Calculated properties

r²SCAN+rVV10 gives an isolated slab with 5 metal-atom layers built from bulk P21/c HfO₂ in the (111) orientation (F substituted for O at 2 F per O, 4 O replaced per 49 Å² on each face) (remark: not checked against measurements) a Δd_1,2/d_bulk (cation layers counted from the surface, average of both surfaces) of 2.9 % and a Δd_2,3/d_bulk (cation layers counted from the surface, average of both surfaces) of 0.1 %.
PBEsol ΔSCF on r²SCAN+rVV10 geometries gives a surface Ga atom (bonded to 4 O, and to N of the adsorbate; 2.0 Å below the adsorbate-free surface's top heavy atom) beside intact adsorbed Hf(NMe2)4 on bare a-InGaZnO₄ (areal coverage of 0.86 per square nanometer) (remark: its lab check passed, but had no case like this; one small patch, and a learned potential made the glass; partly dissociated, with a bond stretched by over 18%) a Ga 2p3/2 binding energy shift relative to the substrate peak of 0.04 eV.
PBEsol on HSE06 geometries gives a La substitutional on Zr in HfZrO₄ (Pc, no. 7) (polar orthorhombic phase, Hf and Zr in alternate (001) planes, charge +1, spin 1, about C1 symmetry, nucleus: O with 1 O at 2.08 Å, 1 Hf at 2.09 Å, 1 Zr at 2.13 Å and 1 La at 2.31 Å, 5.24 Å from the atom with the most spin) (remark: a lower, rearranged state exists; the defect's images may have set the spin's place) an isotropic hyperfine interaction with the oxygen-17 nucleus of -18.9 MHz, a ¹⁷O anisotropic HFCC A_aniso (A∥ = A_iso + 2A_aniso) of -35.1 MHz, an eQV_zz/h at the ¹⁷O nucleus of -6.74 MHz and a local spin population from Voronoi analysis of 0.442 electrons.
r²SCAN on r²SCAN+rVV10 geometries predicts that a surface Ru atom (bonded to O and 9 Ru, and to B of the adsorbate; 1.2 Å below the adsorbate-free surface's top heavy atom) beside reacted BH3 (split into BH2 (on O and Ru) and H (on Ru)) on O(2×2)/Ru(0001) surface with hcp-site O at 1/4 ML coverage (areal coverage of 0.99 per square nanometer) (remark: other products may be lower) has a net Bader charge of the ruthenium atom in the ground state of 0.20 e and a final-state Bader charge of Ru, including the core-hole charge of -0.12 e.
DD-PBE0 gives nitrogen substituting for oxygen in amorphous indium gallium zinc oxide (In:Ga:Zn = 3:1:2) (O site with Ga–O = 1.95 Å and In–O = 2.08, 2.19, 2.27 Å before defect formation) (remark: a learned potential made the glass; not checked against measurements, and a related check on crystals missed; one site in one model) a (1+/1-) charge transition level below the CBM of 0.90 eV and a (1+/1-) charge transition level above the VBM of 2.12 eV.
r²SCAN gives an O vacancy near the interface of Al2O3 on Ge(001) (1.4 Å into the amorphous Al2O3 from interface 1, the upper (001) face of Ge against Al2O3, at a site bonded to 1 Al + 1 Ge) (remark: one site in one model; includes a wider rearrangement of the stack; the carrier is trapped on other atoms nearby; not converged with the cell's size; a lower structure may be missing; the same calculation in HSE06 missed its lab check) a spacing of the (q/q−1) and (q+1/q) charge transition levels, U_eff = ε(q/q−1) − ε(q+1/q), at q = +1 of -0.67 eV.
r²SCAN+rVV10 predicts that SrZrO₃ in its perovskite form (orthorhombic Pnma, fully relaxed, pseudocubic setting with a ≤ b ≤ c) (remark: not checked against measurements; from finite fields, so perhaps 2-3% low) has an ion-clamped dielectric constant in the a direction of 4.23, an electronic dielectric constant ε∞ along b of 4.26 and an optical permittivity ε∞ along c of 4.26.
r²SCAN gives a H interstitial next to an O vacancy in corundum (Al₂O₃) (q = -3) (remark: such values missed their lab check) an O 1s EB(defective) − EB(pristine) in the initial-state picture for an atom 3.0 Å from the defect centre of -2.21 eV, an O 1s EB(defective) − EB(pristine) in the initial-state picture for an atom 3.3 Å from the defect centre of -1.75 eV, an O 1s EB(defective) − EB(pristine) in the initial-state picture for an atom 3.9 Å from the defect centre of -1.96 eV and an O 1s EB(defective) − EB(pristine) in the initial-state picture for an atom 5.6 Å from the defect centre of -1.58 eV.
r²SCAN+rVV10 predicts that the reaction B-N + H2 → B-H + H-N of one molecule with one B-N bond in amorphous SiBCN (hydrogen content 8 at.%, cell composition Si₂₈B₂₄N₅₄C₈H₁₀) (at one 1.4 Å bond picked as typical, with the attacked B bonded to 2 N and 1 C, and the leaving N to 1 H, 1 B and 1 Si at angles of 120° and 123° to the bond, before the molecule comes) (remark: the glass is a bond-switching model) has a Bader charge on B at the site of attack of 2.14 e and an atoms-in-molecules (AIM) net charge of the leaving nitrogen of -1.92 e.
HSE06-D3(BJ)//r²SCAN+rVV10 gives the reaction AlCl* + F* + HCl(g) → AlCl2* + HF(g) at a top Al atom (originally bonded to 5 F) on α-AlF3(11-20) (1.39 nm² cell) (remark: not checked against measurements; a state may be metastable) a ΔE_uptake of the ligand of 0.71 eV.
RPBE//rev-vdW-DF2 gives the COH adsorbate on Mo(110) (remark: the same calculation in rev-vdW-DF2 missed its lab check) a formation energy taking CH₄(g), H₂O(g) and H₂(g) as reference states of 1.46 eV.
HSE06 ΔSCF on r²SCAN geometries gives an O atom (of a hydroxyl; neighbours Zn at 1.97 Å (which has 4 O), In at 2.23 Å (6 O), In at 2.30 Å (5 O); H at 0.987 Å; 0.99 Å from the defect) at interstitial H (charge -1; as a hydroxyl; nearest metals Zn at 2.5 Å, Ga at 2.8 Å, In at 2.8 Å, In at 3.0 Å and In at 3.0 Å) in amorphous In-Ga-Zn oxide (In:Ga:Zn = 2:1:1) (remark: a learned potential made the glass; it may ionize in a larger cell; metals trap two of the electrons, and in HSE06 such forms are almost never as stable as charge +1; without the cell's charged background, about 0.2 eV higher per unit of positive charge) a ΔEB(O 1s) with respect to the pristine-film O average of 0.58 eV.
LAK on r²SCAN geometries predicts that an O atom (bonded to 1 Ga and 2 Zn; 2.80 Å from the defect) at an O vacancy (charge +2; the missing O was bonded to 2 In, 1 Ga and 1 Zn; nearest metals Ga at 2.1 Å, Zn at 2.4 Å, In at 2.4 Å, In at 2.6 Å and Ga at 3.2 Å) in amorphous indium gallium zinc oxide with an atomic ratio of In:Ga:Zn = 2:1:2 (remark: such values missed their lab check; a learned potential made the glass) has a C_Q (e²qQ/h) of ¹⁷O of 4.73 MHz.
binary-encounter-Bethe (BEB) theory on Hartree-Fock orbitals with an ωB97M-V threshold gives gaseous CH2FCHF (name: 1,2-difluoroethyl radical) (remark: not checked against measurements) a total electron ionization cross section at 10 eV of 0.0324 Å², a total electron ionization cross section at 12 eV of 0.148 Å², a total electron ionization cross section at 15 eV of 0.326 Å², a total electron ionization cross section at 20 eV of 1.03 Å², a total electron ionization cross section at 30 eV of 2.92 Å² and a total electron ionization cross section at 50 eV of 5.03 Å².
ωB97M-V//ωB97X-D3(BJ) predicts that gaseous NbI4 (name: niobium tetraiodide) (remark: not checked against measurements) has an adiabatic electron affinity (AEA) of 3.21 eV.
HSE06-D3(BJ)//r²SCAN+rVV10 predicts that the reaction SiH4(g) + NH2* → NH(SiH3)* + H2(g) (exchange with a surface group; the two bonds swap partners) at a surface Ga atom on H/GaN(0001), with the reaction site excluded from the H coverage (H coverage of 3/4 monolayer, adjacent Ga-H group, surface supercell of 1.05 nm²) (remark: not checked against measurements; a higher saddle may lie on the way; the saddle covers only a later part of the step; the surface rearranged as it relaxed) has a barrier height with respect to the start of the path of 1.28 eV, a transition state energy with respect to the isolated reactants of -0.48 eV and an activation energy of the reverse reaction starting from the adsorbed products of 0.39 eV.
HSE06 on r²SCAN geometries predicts that an O atom (bonded to 3 In and 1 Zn at 1.92 to 2.20 Å) in a-In-Zn-O (cation ratio In:Zn = 1:1) (sample 3, generated by quenching, no defect introduced) (remark: such values missed their lab check; a learned potential made the glass) has a C_Q (e²qQ/h) of ¹⁷O of -1.17 MHz.
ωB97M(2)//PBE0-D3(BJ) gives the gas-phase reaction CuCl(SMe2) → CuCl + Me2S (remark: this method missed its lab check) a DH_298 (bond dissociation enthalpy) of 190.3 kJ/mol.
RPBE//rev-vdW-DF2 gives the SiCl* → Cl* + Si* step on silicon-terminated NiSi₂(111) (remark: not checked against measurements) a surface reaction energy ΔE, each adsorbate in its own cell of -0.55 eV.
r²SCAN+rVV10 predicts that the reaction C-H* + RuO4 → C-(RuO4·H)* at a full inhibitor layer of butyltrihydroxysilane (bound by Si(nBu)(OH)3 → SiC4H11O3* + H*; 2.8 per nm²), less one molecule per cell, on methylated a-SiO₂ representing SiOCH, with surface densities of 2.8 nm⁻² for Si-CH₃ and 1.4 nm⁻² for OH (cell footprint 1.45 nm²) (remark: one patch of a glass that a learned potential made; the slab may have a lower form) has a H–O distance of the forming or breaking bond in the activated complex of 1.13 Å, an O–C distance of the forming or breaking bond in the activated complex of 2.36 Å and a C–H distance of the forming or breaking bond in the activated complex of 1.47 Å.
r²SCAN predicts that a freestanding 1.84-nm-thick (110)-oriented thin film of CuAl₂ (I4/mcm, no. 140) (17 atomic layers, symmetric Al termination, as-cut d12 = 1.35 Å to the subsurface Al layer) has a density of states at the Fermi level of 0.327 states/(eV atom).
r²SCAN gives C (Fd-3m) (under a constant hydrostatic pressure of 4 GPa, in tension along [111], other stresses relaxed, stress and strain counted from the hydrostatic state) a tensile Cauchy stress σ at a strain of 1% of 12.2 GPa, a tensile Cauchy stress σ at a strain of 2.5% of 29.1 GPa, a tensile Cauchy stress σ at a strain of 5% of 53.0 GPa, a tensile Cauchy stress σ at a strain of 7.5% of 71.6 GPa, a tensile Cauchy stress σ at a strain of 10% of 84.5 GPa and a tensile Cauchy stress σ at a strain of 12.5% of 90.4 GPa.
RPBE on rescaled r²SCAN geometries gives a free-standing 1.19 nm thick (111) film of W (Im-3m) (13 atomic layers) (remark: not checked against measurements) an energy per atom relative to the bulk crystal at 0 K of 0.575 eV/atom and an excess energy normalized by the nominal surface area at 0 K of 3.38 J/m^2.
RPBE//rev-vdW-DF2 gives the reaction SiClF3* → SiClF2* + F* on Si-terminated C49-TiSi2(021) (axes a < c < b) (remark: DFT didn't follow the whole path) a transition-state energy relative to the gas-phase reactant of 0.97 eV.
RPBE//r²SCAN+rVV10 predicts that the reaction H* + H* → H2(g) (recombinative desorption) at the two atoms of the upper terrace's last dimer (Si-H and Si-H) on otherwise clean Si(001)-2×1 with rebonded SB steps (4.73 nm² cell) (remark: not checked against measurements; the steps were kept buckled, though a level form with spins is lower in some methods) has a pre-desorption reaction energy (to adsorbed products) of 1.63 eV.
transition-state theory on r²SCAN+rVV10 gives one Xe atom in amorphous Si₄₂C₁₀O₆₄ cell representing H-free SiOC with 9 at.% C (at the migration bottleneck of one glass model, inside a ring with 7 Si and 7 O members, centred 2.31 Å from the nearest atom before gas insertion, tightest contact 2.70 Å from guest Xe to host O) (remark: not checked against measurements; the glass is a bond-switching model; uncertain by an order of magnitude or more; a real film may be far more permeable) a log10(P in mol/m/s/Pa) for the given cell, dilute-gas regime, 200 °C of -43.1, a log10(P in mol/m/s/Pa) for the given cell, dilute-gas regime, 400 °C of -34.6 and a log10(P in mol/m/s/Pa) for the given cell, dilute-gas regime, 900 °C of -26.1.
ωB97M-V//r²SCAN+rVV10 gives the reaction Ga* + 3 F* + 3 Al(CH3)3(g) → Ga vacancy + Ga(CH3)3(g) + 3 AlF(CH3)2(g) at a top Ga atom (originally bonded to 3 F and 2 O) on fluorinated beta-Ga₂O₃(010), 11.6 F/nm² (simulation cell with a 1.37 nm² cross-section parallel to the surface) (remark: r2SCAN+rVV10 missed its lab check on which materials etch; the surface is metastable, as it has a lower form) an overall reaction energy, normalised to the number of atoms removed of 1.37 eV.
harmonic transition-state theory on rev-vdW-DF2 gives cleavage of fluorine from surface-bound Al(C₂H₅)F, with Al(C₂H₅) and F both staying adsorbed, on Al₃Ta(110) terminated by aluminum (remark: this method missed its lab check on barriers) a log10 of the rate constant of the forward reaction in s⁻¹ at 200 °C of 6.6, a log10 of the rate constant of the forward reaction in s⁻¹ at 300 °C of 7.9 and a log10 of the rate constant of the forward reaction in s⁻¹ at 400 °C of 8.8.
r²SCAN-D4//ωB97X-D3(BJ) gives gaseous Sc(NCO)3 (name: tris(isocyanato)scandium) (remark: not checked against measurements) a VIE of 9.83 eV, an IE_ad of 9.93 eV, a vertical electron affinity of 1.57 eV, an adiabatic electron affinity (AEA) of 1.86 eV and a vertical detachment energy of the anion of 2.25 eV.
DD-r²SCAN gives a B substitutional on Mg next to a B substitutional on Mg in MgO (Fm-3m, no. 225) (lowest-energy structure taken separately for each charge) (remark: not checked against measurements) a (2+/0) charge transition level above the VBM of 4.84 eV, a rate of change with pressure of ET − EV for the (+2/0) level of -9 meV/GPa and a ∂(E_CBM − ε(+2/0))/∂P of 74 meV/GPa.
HSE06 on r²SCAN geometries gives an O atom (bonded to 2 In and 1 Ga; to 2 In and 2 Ga without the defect; 2.69 Å from the defect) at interstitial H (charge +1; as a hydroxyl; nearest metals Ga at 2.3 Å, In at 2.5 Å, Ga at 2.7 Å, Ga at 2.8 Å and In at 3.1 Å) in a-In-Ga-O (cation ratio In:Ga = 1:2) (remark: such values missed their lab check; a learned potential made the glass) a C_Q (e²qQ/h) of ¹⁷O of 5.24 MHz.
r²SCAN+rVV10 predicts that antipolar o-HfO₂ (Pbca) with 12.5% Sc cation substitution compensated by 3.12% vacancies on the O sublattice (relaxed lattice parameters and positions (zero stress), one Hf₂₈Sc₄O₆₂ SQS, no configurational averaging) has a volume per cation site of 32.96 Å³.